DFT results

cubic diamond (carbon), Al at a substitutional site (Al<sub>C</sub>), in the q = -1 charge state by PBEsol (partly with r²SCAN force constants) + T-matrix (remark: not checked against measurements) → phonon frequency at the scattering resonance 11 THz
4H-silicon carbide, Ge incorporated on the C sublattice (Ge<sub>C</sub>), 4H, C(h) site, q = +1, S = 1/2 by PBEsol (partly with r²SCAN force constants) + T-matrix (remark: not checked against measurements; the defect's scattering is probably a little low; a weak resonance can come from the cell's size; leaves out scattering by the defect's spin or reorientation; rough, as its electronic state depends on the k-points; sensitive to a small gap between the defect's levels) → phonon frequency at the scattering resonance 4.6 THz
germanium, Li at a substitutional site (Li<sub>Ge</sub>), charge state -3, Li relaxed off-center, resembling an interstitial–vacancy pair by PBEsol (partly with r²SCAN force constants) + T-matrix (remark: not checked against measurements; rough, as its electronic state depends on the k-points; the host's gap nearly or wholly closes in this functional; rough, as a distortion around the defect is nearly unstable; the force constants are rough; sensitive to a small gap between the defect's levels) → phonon frequency at the scattering resonance 1.2 THz
magnesium oxide, Zn incorporated on the Mg sublattice (Zn<sub>Mg</sub>), neutral charge state by PBEsol (partly with r²SCAN force constants) + T-matrix (remark: not checked against measurements) → phonon frequency at the scattering resonance 4.8 THz
gallium nitride, Zn interstitial defect (Zn<sub>i</sub>), in the q = +2 charge state by r²SCAN + T-matrix (remark: not checked against measurements; the defect's scattering is probably a little low; a weak resonance can come from the cell's size) → phonon frequency at the scattering resonance 3.1 THz
β-silicon nitride, Zr incorporated on the Si sublattice (Zr<sub>Si</sub>), neutral charge state by r²SCAN + T-matrix (remark: not checked against measurements; this method makes the pure crystal's conductivity far too high) → phonon frequency at the scattering resonance 3.8 THz
zinc-blende InAs (F-43m), P on In's site, charge +2 by HSE06 (partly with r²SCAN force constants) + T-matrix (remark: not checked against measurements; the defect's scattering is probably a little low; a weak resonance can come from the cell's size) → phonon frequency at the scattering resonance 2.6 THz
wurtzite AlN (P63mc), Ag on Al's site, charge -2 by PBEsol (partly with r²SCAN force constants) + T-matrix (remark: not checked against measurements; the defect's scattering is probably a little low; a weak resonance can come from the cell's size; from a small supercell, whose images affect the defect strongly) → phonon frequency at the scattering resonance 2.4 THz
zinc-blende GeSi (F-43m), Ni on Ge's site, ordered model, neutral by PBEsol (partly with r²SCAN force constants) + T-matrix (remark: not checked against measurements; rough, as its electronic state depends on the k-points; the real, disordered material conducts heat much less well; the force constants are rough) → phonon frequency at the scattering resonance 1.3 THz
silicon, Co at a substitutional site (Co<sub>Si</sub>), neutral charge state with 1 unpaired electron by HSE06 (partly with r²SCAN force constants) + T-matrix (remark: not checked against measurements; leaves out scattering by the defect's spin or reorientation; rough, as its electronic state depends on the k-points) → phonon frequency at the scattering resonance 2.0 THz
aluminum arsenide, Zn incorporated on the Al sublattice (Zn<sub>Al</sub>), in the q = -1 charge state by r²SCAN + T-matrix (remark: not checked against measurements; the defect's scattering is probably a little low; a weak resonance can come from the cell's size) → phonon frequency at the scattering resonance 2.3 THz
gallium phosphide, F interstitial defect (F<sub>i</sub>), in the q = -1 charge state by PBEsol (partly with r²SCAN force constants) + T-matrix (remark: not checked against measurements; the defect's scattering is probably a little low; a weak resonance can come from the cell's size) → phonon frequency at the scattering resonance 2.2 THz
gallium arsenide, Cd incorporated on the Ga sublattice (Cd<sub>Ga</sub>), in the q = -1 charge state by HSE06 (partly with r²SCAN force constants) + T-matrix (remark: not checked against measurements; the defect's scattering is probably a little low; a weak resonance can come from the cell's size) → phonon frequency at the scattering resonance 1.7 THz